Calculated properties

Crystal & Symmetry & System & experiment & Method & Remark & Result \\
\hline
4H-SiC & P63mc & Sr on C's site, on the 2a site with 4 Si neighbours at a mean 1.89 Å & - & r2SCAN with HSE06 band edges & a lower state may be missing; an unsure finite-size correction; the host's gap may be too narrow & transition level above valence band (+3/+2) 1.64 eV; transition level below conduction band (+3/+2) 1.50 eV \\
diamond cubic Si & #227 & Tl at a substitutional site & Si (Fd-3m): defect level above the valence band 0.26 eV (for Tl, 300 K, acceptor) & HSE & spin-orbit coupling matters here, and is left out; may be too deep; not checked against measurements & transition level above valence band (0/-1) 0.40 eV; transition level below conduction band (0/-1) 0.74 eV \\
hexagonal BN & - & Li atom occupying a B lattice site & - & r2SCAN+rVV10 with HSE06 band edges & an unsure finite-size correction; the host's gap may be too narrow & transition level above valence band (-1/-2) 3.42 eV; transition level below conduction band (-1/-2) 2.09 eV \\
interstitial O in amorphous In-Zn oxide (In:Zn = 2:1) & - & at a site where it rests at charge 0 as a peroxide ion, with O bonded to In at 2.20 Å, In at 2.26 Å, and O bonded to In at 2.18 Å, In at 2.26 Å, In at 2.31 Å & - & r²SCAN & a learned potential made the glass; not checked against measurements, and a related check on crystals missed; one site in one model & transition level above valence band (0/-2) 0.43 eV \\
zinc-blende Si0.5Ge0.5 & #216 & interstitial Fe atom, ordered alloy, total magnetic moment 3 μB for q = +1 and 2 μB for q = 0 & - & HISS & this method missed its lab check & transition level above valence band (+1/0) 1.11 eV; transition level below conduction band (+1/0) 0.24 eV \\
zinc-blende GaP & - & Mo atom occupying a Ga lattice site & - & HSE & less sure for a partly filled d or f shell & transition level above valence band (+1/0) 0.89 eV; transition level below conduction band (+1/0) 1.37 eV; transition level above valence band (0/-1) 1.44 eV; transition level below conduction band (0/-1) 0.82 eV \\
Si2ON2 & #36 & As atom occupying a Si lattice site & - & HSE & the host's gap may be too narrow; this method missed its lab check & transition level above valence band (+1/-1) 3.66 eV; transition level below conduction band (+1/-1) 2.93 eV; transition level above valence band (-1/-3) 5.60 eV; transition level below conduction band (-1/-3) 1.00 eV \\
ferroelectric orthorhombic ZrO2 & - & interstitial P atom & - & DD-RSH-CAM & a lower state may be missing; this method missed its lab check & transition level above valence band (+3/+1) 4.41 eV; transition level below conduction band (+3/+1) 2.06 eV \\
monoclinic HfO2 & P21/c & Si on O's site, on the 4e site with 3 Hf + 1 O neighbours at a mean 2.19 Å & - & r2SCAN with HSE06 band edges & the host's gap may be too narrow & transition level above valence band (+2/0) 4.20 eV; transition level below conduction band (+2/0) 1.49 eV \\
Y on S's site in free-standing monolayer 2H-MoS2 & - & - & - & rev-vdW-DF2 & such values missed their lab check & transition level above valence band (+1/0) 0.33 eV; transition level below conduction band (+1/0) 1.40 eV; transition level relative to the vacuum level (+1/0) -5.83 eV; transition level above valence band (0/-1) 1.39 eV; transition level below conduction band (0/-1) 0.34 eV; transition level relative to the vacuum level (0/-1) -4.77 eV \\
ordered Hf0.5Zr0.5O2 & #2 & C atom occupying an O lattice site, ordered alloy, Wyckoff position 2i with 1 Hf, 2 Zr and 1 O neighbors at an average distance of 2.20 Å & - & DD-RSH-CAM & - & transition level above valence band (+4/+3) 3.25 eV; transition level below conduction band (+4/+3) 3.26 eV; transition level above valence band (+3/+1) 3.71 eV; transition level below conduction band (+3/+1) 2.81 eV \\
F_ad on free-standing ML β-Sb & - & - & - & HSE & such values missed their lab check & transition level above valence band (+1/0) 0.34 eV; transition level below conduction band (+1/0) 1.46 eV; transition level relative to the vacuum level (+1/0) -4.91 eV; transition level above valence band (0/-1) 0.90 eV; transition level below conduction band (0/-1) 0.90 eV; transition level relative to the vacuum level (0/-1) -4.34 eV \\
InGaZnO4 & P2/m & Li on Zn's site next to a vacancy of In, with its cations ordered, on the In site with 6 O neighbours at a mean 2.19 Å, net spin 2 μB at charge -2 and 1 μB at charge -3 & - & HISS & one charge is never the lowest (negative U); the pair isn't bound at some charges; this method missed its lab check & transition level above valence band (-2/-3) 2.03 eV; transition level below conduction band (-2/-3) 2.01 eV \\
monolayer of SnO in vacuum with two neighboring oxygen atoms missing from the same plane & - & - & - & dielectric-dependent range-separated hybrid r2SCAN & an unsure charge correction; such values missed their lab check & transition level above valence band (+2/+1) 2.00 eV; transition level below conduction band (+2/+1) 3.62 eV; transition level relative to the vacuum level (+2/+1) -5.05 eV \\
intralayer Cr interstitial in free-standing monolayer 2H-WS2 & - & - & - & r2SCAN+rVV10 + SOC & the same atoms are lower as another defect; such values missed their lab check & transition level above valence band (+1/0) -0.06 eV; transition level below conduction band (+1/0) 1.77 eV; transition level relative to the vacuum level (+1/0) -5.78 eV; transition level above valence band (0/-1) 1.51 eV; transition level below conduction band (0/-1) 0.20 eV; transition level relative to the vacuum level (0/-1) -4.21 eV \\
wurtzite AlN & P63mc & Cr on Al's site, in its lowest form at each charge & - & DD-r2SCAN & not checked against measurements & transition level above valence band (+1/0) 2.80 eV; pressure coefficient of the transition level's height above the valence band (+1/0) 14 meV/GPa; pressure coefficient of the transition level's depth below the conduction band (+1/0) 30 meV/GPa \\
α-Si3N4 & #159 & K atom occupying a Si lattice site, at the 6c position, 4 × N at ⟨d⟩ = 1.74 Å & - & G0W0 from r2SCAN + r2SCAN relaxation energies & an unsure finite-size correction; the host's gap may be too narrow; not converged with the cell's size; not checked against measurements & transition level above valence band (-2/-3) 3.68 eV \\
(NH)_Te in free-standing monolayer 2H-MoTe2 & - & - & - & HSE & the defect holds the carrier little better than the perfect sheet does; a charge is only barely stable; such values missed their lab check & transition level above valence band (0/-1) 1.49 eV; transition level below conduction band (0/-1) 0.08 eV; transition level relative to the vacuum level (0/-1) -3.73 eV \\
2H-MoSe2 & #194 & Y atom occupying a Mo lattice site & - & r2SCAN+rVV10 with HSE06 band edges & the carriers may be the host's own; less sure for a partly filled d or f shell; this method missed its lab check & transition level above valence band (0/-1) 0.34 eV; transition level below conduction band (0/-1) 1.05 eV; transition level above valence band (-1/-2) 0.77 eV; transition level below conduction band (-1/-2) 0.63 eV \\
free-standing 2H-WSe2 monolayer with Cl at the Se site & - & - & - & HSE & such values missed their lab check & transition level above valence band (+1/0) 1.34 eV; transition level below conduction band (+1/0) 0.73 eV; transition level relative to the vacuum level (+1/0) -4.13 eV; transition level above valence band (0/-1) 2.10 eV; transition level below conduction band (0/-1) -0.03 eV; transition level relative to the vacuum level (0/-1) -3.37 eV \\
bixbyite In2O3 & #206 & Ag atom occupying an In lattice site, 24d Wyckoff site with 6 oxygen neighbors, average site–O distance 2.19 Å & - & HSE & less sure for a partly filled d or f shell; a charge may not be stable; the carriers may be the host's own; the host's gap may be too narrow & transition level above valence band (+2/+1) 0.13 eV; transition level below conduction band (+2/+1) 2.47 eV \\
hexagonal CdS & - & Sn atom occupying a S lattice site & - & r2SCAN+rVV10 with HSE06 band edges & - & transition level above valence band (0/-1) 1.87 eV; transition level below conduction band (0/-1) 0.36 eV \\
α-quartz GeO2 & #152 & vacancy-H pair (V_{O}–H_{i}), most stable geometry for each charge state & - & r²SCAN & not checked against measurements & transition level above valence band (+1/-1) 3.72 eV; pressure coefficient of the transition level's height above the valence band (+1/-1) 5 meV/GPa; pressure coefficient of the transition level's depth below the conduction band (+1/-1) 36 meV/GPa \\
corundum (Al2O3) & - & Ce atom occupying an Al lattice site & - & G0W0 from r2SCAN + r2SCAN relaxation energies & less sure for a partly filled d or f shell; the host's gap may be too narrow; not converged with the cell's size; not checked against measurements & transition level above valence band (+1/0) 4.38 eV \\
Sn-site Na in free-standing 1T-SnS2 single layer & - & - & - & HSE & such values missed their lab check & transition level above valence band (-1/-2) 2.88 eV; transition level below conduction band (-1/-2) -0.35 eV; transition level relative to the vacuum level (-1/-2) -4.57 eV \\
free-standing GaSe monolayer with an Al adatom & - & - & - & HSE & the defect holds the carrier little better than the perfect sheet does; such values missed their lab check & transition level above valence band (+2/+1) -0.63 eV; transition level below conduction band (+2/+1) 3.48 eV; transition level relative to the vacuum level (+2/+1) -6.94 eV \\
α-As2Se3 & - & interstitial O atom & - & r2SCAN+rVV10 with HSE06 band edges & a lower state may be missing & transition level above valence band (0/-2) 1.39 eV; transition level below conduction band (0/-2) 0.61 eV \\
nitrogen incorporated in place of oxygen in an amorphous oxide of In, Ga and Zn in the atomic ratio 2:2:1 & - & mean across sites & - & HSE & a learned potential made the glass; not checked against measurements, and a related check on crystals missed & transition level above valence band (+1/-1) 1.64 eV \\
Cu2O & Pn-3m & interstitial Cl & - & G0W0 from r2SCAN + r2SCAN relaxation energies & a lower state may be missing; spin-orbit coupling matters here, and is left out; the carriers probably lie mostly on the host's atoms; not converged with the cell's size; not checked against measurements & transition level above valence band (0/-1) 0.79 eV \\
cubic Sc2O3 & #206 & interstitial Al atom & - & r2SCAN with HSE06 band edges & a lower state may be missing; an unsure finite-size correction; the host's gap may be too narrow; the carriers probably lie mostly on the host's atoms & transition level above valence band (+3/+1) 4.47 eV; transition level below conduction band (+3/+1) 1.22 eV \\